Calculated properties

Within HSE06 ΔSCF on r²SCAN+rVV10 geometries, a Hf atom (in C9H24HfN3; bonded to 3 N, and to Ge of the surface) of the adsorbed product of the step Ge-H* + Hf(NEtMe)4 → Ge-Hf(NEtMe)3* + HNEtMe on H–Ge(100)(2×1) with one Ge–H bond per dimer atom (adsorbate coverage of 0.78 per nm²) (remark: its lab check passed, but had no case like this; its calibration, in a metal, may not carry over; the product may have lower forms; less sure for a transition metal in a compound) is found to have an E_B(Hf 4f7/2) (adsorbate-free surface E_vac = 0, calibrated to one experimental line) of 19.91 eV.